Sm-type Y
functional: r²SCAN
interband part of Im ε(ω) at a photon energy of 0.5 eV: 39
interband part of Im ε(ω) at a photon energy of 0.75 eV: 33
interband part of Im ε(ω) at a photon energy of 1 eV: 24
interband part of Im ε(ω) at a photon energy of 1.25 eV: 24
interband part of Im ε(ω) at a photon energy of 1.5 eV: 26
interband part of Im ε(ω) at a photon energy of 2 eV: 17

Sr7Cu44As23 [Fm-3m, cubic]
functional: r²SCAN
interband part of Im ε(ω) at a photon energy of 0.5 eV: 49
interband part of Im ε(ω) at a photon energy of 0.75 eV: 27
interband part of Im ε(ω) at a photon energy of 1 eV: 37
interband part of Im ε(ω) at a photon energy of 1.25 eV: 21
interband part of Im ε(ω) at a photon energy of 1.5 eV: 11
interband part of Im ε(ω) at a photon energy of 2 eV: 13

CuPdTe2 [C2/m, monoclinic]
functional: r²SCAN
interband part of Im ε(ω) at a photon energy of 3 eV: 6.0
interband part of Im ε(ω) at a photon energy of 5 eV: 7.6

YNi2 [Fd-3m, cubic]
functional: r²SCAN
interband part of Im ε(ω) at a photon energy of 0.5 eV: 62
interband part of Im ε(ω) at a photon energy of 0.75 eV: 77
interband part of Im ε(ω) at a photon energy of 1 eV: 58
interband part of Im ε(ω) at a photon energy of 1.25 eV: 34
interband part of Im ε(ω) at a photon energy of 1.5 eV: 31
interband part of Im ε(ω) at a photon energy of 2 eV: 27

MoRh5In4 [P4/mmm, tetragonal]
functional: r²SCAN
interband part of Im ε(ω) at a photon energy of 3 eV: 14
interband part of Im ε(ω) at a photon energy of 5 eV: 7.6

ZrMn2C2 [P-3m1, trigonal]
functional: r²SCAN
interband part of Im ε(ω) at a photon energy of 0.5 eV: 39
interband part of Im ε(ω) at a photon energy of 0.75 eV: 43
interband part of Im ε(ω) at a photon energy of 1 eV: 31
interband part of Im ε(ω) at a photon energy of 1.25 eV: 26
interband part of Im ε(ω) at a photon energy of 1.5 eV: 23
interband part of Im ε(ω) at a photon energy of 2 eV: 17

La2MgAl [Fm-3m, cubic]
functional: r²SCAN
interband part of Im ε(ω) at a photon energy of 3 eV: 11
interband part of Im ε(ω) at a photon energy of 5 eV: 3.8

Ba2Pd6GaAl [R-3m]
functional: r²SCAN
interband part of Im ε(ω) at a photon energy of 0.5 eV: 56
interband part of Im ε(ω) at a photon energy of 0.75 eV: 62
interband part of Im ε(ω) at a photon energy of 1 eV: 34
interband part of Im ε(ω) at a photon energy of 1.25 eV: 33
interband part of Im ε(ω) at a photon energy of 1.5 eV: 30
interband part of Im ε(ω) at a photon energy of 2 eV: 14

LaY2Pd2Al7 [R-3m, rhombohedral]
functional: r²SCAN
interband part of Im ε(ω) at a photon energy of 3 eV: 14
interband part of Im ε(ω) at a photon energy of 5 eV: 7.8

Ni8Ir [I4/mmm, tetragonal]
functional: r²SCAN
interband part of Im ε(ω) at a photon energy of 3 eV: 12
interband part of Im ε(ω) at a photon energy of 5 eV: 4.5

ScPd6Cu5 [Cmmm, orthorhombic]
functional: r²SCAN
interband part of Im ε(ω) at a photon energy of 0.5 eV: 27
interband part of Im ε(ω) at a photon energy of 0.75 eV: 38
interband part of Im ε(ω) at a photon energy of 1 eV: 33
interband part of Im ε(ω) at a photon energy of 1.25 eV: 36
interband part of Im ε(ω) at a photon energy of 1.5 eV: 33
interband part of Im ε(ω) at a photon energy of 2 eV: 22

LaPdIn4 [Cmcm, orthorhombic]
functional: r²SCAN
interband part of Im ε(ω) at a photon energy of 3 eV: 13
interband part of Im ε(ω) at a photon energy of 5 eV: 6.3

Li2MgRhO4 [P2/m, monoclinic]
functional: r²SCAN
interband part of Im ε(ω) at a photon energy of 3 eV: 2.2
interband part of Im ε(ω) at a photon energy of 5 eV: 5.7

CaNi2In2 [C2/m, monoclinic]
functional: r²SCAN
interband part of Im ε(ω) at a photon energy of 0.5 eV: 62
interband part of Im ε(ω) at a photon energy of 0.75 eV: 55
interband part of Im ε(ω) at a photon energy of 1 eV: 41
interband part of Im ε(ω) at a photon energy of 1.25 eV: 27
interband part of Im ε(ω) at a photon energy of 1.5 eV: 20
interband part of Im ε(ω) at a photon energy of 2 eV: 13

Rh2CuIn [P4/mmm, tetragonal]
functional: r²SCAN
interband part of Im ε(ω) at a photon energy of 3 eV: 12
interband part of Im ε(ω) at a photon energy of 5 eV: 5.0

Sr3Ir4In4 [I-43m, cubic]
functional: r²SCAN
interband part of Im ε(ω) at a photon energy of 0.5 eV: 62
interband part of Im ε(ω) at a photon energy of 0.75 eV: 38
interband part of Im ε(ω) at a photon energy of 1 eV: 27
interband part of Im ε(ω) at a photon energy of 1.25 eV: 18
interband part of Im ε(ω) at a photon energy of 1.5 eV: 15
interband part of Im ε(ω) at a photon energy of 2 eV: 15